Simulation summary

formula & space group & case & method & remark & surface energy per unit area [J m-2] \\
\hline
Rb2Sc4O7 & P-31m & (11-21) surface & r2SCAN meta-GGA & - & 1.02 \\
GaDy$_4$S$_2$ & #63 & (0 1 2)-oriented surface & r2SCAN meta-GGA & - & 1.07 \\
Al$_6$Sr$_2$O$_{11}$ & #58 & (0 1 0)-oriented surface & r2SCAN meta-GGA & - & 1.63 \\
CdPd$_5$P & #123 & (1 1 3)-oriented surface & r2SCAN meta-GGA & - & 1.44 \\
AlGaZnTe$_4$ & #82 & (1 1 0)-oriented surface & r2SCAN meta-GGA & may be polar & 0.46 \\
Ga$_4$SrSe$_7$ & #7 & (0 0 1)-oriented surface & r2SCAN+rVV10 & - & 0.48 \\
SrSn3Te4 & P4/mmm & (001) surface & r2SCAN+rVV10 & - & 0.32 \\
Fe2CoB2 & P4/mbm & (201) surface & r2SCAN meta-GGA & - & 2.51 \\
lanthanum copper oxytelluride & #129 & (1 0 1)-oriented surface & r2SCAN meta-GGA & - & 0.65 \\
SnCd$_3$Rb$_2$P$_4$ & #8 & (2 0 $\bar{1}$)-oriented surface & r2SCAN meta-GGA & - & 0.35 \\
In3PTe3 & R3m & (12-32) surface & r2SCAN+rVV10 & perhaps lowered by a distortion & 0.56 \\
M6C-type Fe$_3$W$_3$C & - & (1 0 0)-oriented surface & r2SCAN meta-GGA & - & 3.25 \\
Co$_5$Ba$_5$O$_{14}$ & #164 & (0001)-oriented surface & r2SCAN meta-GGA & - & 0.79 \\
GaMgF$_5$ & #2 & (0 0 1)-oriented surface & r2SCAN meta-GGA & - & 0.42 \\
Pd$_{10}$Mg$_5$Si$_{16}$ & #216 & (3 1 1)-oriented surface & r2SCAN meta-GGA & - & 1.31 \\
Li3Au13 & Im-3m & (110) surface & r2SCAN meta-GGA & - & 0.97 \\
ordered W$_{0.75}$Mo$_{0.25}$ & #225 & (3 3 1)-oriented surface & r2SCAN meta-GGA & - & 3.63 \\
V$_5$C$_2$ & #2 & (1 0 $\bar{1}$)-oriented surface & r2SCAN meta-GGA & - & 3.18 \\
cubic BaZrO3 & Pm-3m & (110) surface & r2SCAN+rVV10 & - & 1.56 \\
Ru$_6$LiP$_4$ & #187 & (20$\bar{2}$1)-oriented surface & r2SCAN meta-GGA & - & 1.84 \\
Zn$_2$Au$_5$Ag$_5$ & #12 & (0 1 0)-oriented surface & r2SCAN meta-GGA & - & 1.02 \\
AlCo$_6$Mn$_5$ & #65 & (0 1 0)-oriented surface & r2SCAN meta-GGA & - & 2.36 \\
NiTi$_2$Zr & #63 & (0 1 1)-oriented surface, NM calculation & r2SCAN meta-GGA & - & 2.14 \\
Mg$_6$Li & #176 & (0001)-oriented surface & r2SCAN meta-GGA & - & 0.65 \\